amorphous SiO2 with 4.1 OH per nm², carrying the product of O-H* + Ru(dmpd)2 → O-Ru(dmpd)* + Hdmpd, reaction Ru(dmpd)* + H2 → RuH* + Hdmpd, 1.45 nm² cell; HSE06-D3(BJ)//r2SCAN+rVV10 (remark: not checked against measurements; one patch of a glass that a learned potential made; the precursor's own reaction is doubtful; the slab has a lower form); ΔE_rxn (separated reactants → adsorbed products) -0.37 eV; energy of the separated products relative to the separated reactants 2.21 eV; desorption energy E_des of the gas-phase product 2.59 eV